formula; space group; method; real relative permittivity (n² − k²) at 633 nm; absorptive part ε2 of the complex permittivity for 633 nm light
Y2ZrAu6; #12; r²SCAN; 0.39; 18
MnPd4Au4; I4/mmm; r²SCAN; -5.4; 17
LaNiRuP2; #119; r²SCAN; 0.59; 15
MgAuIn; #189; r²SCAN; -20; 16
Pd3SnSb; Cm; r²SCAN; -5.2; 17
TlAgSbBr6; #163; r²SCAN+rVV10; 5.0; 0.84
Ba4MnPa3O12; Im-3m; r²SCAN; 4.7; 0.09
Ba2Zn3Al4Ge; #115; r²SCAN; -2.3; 23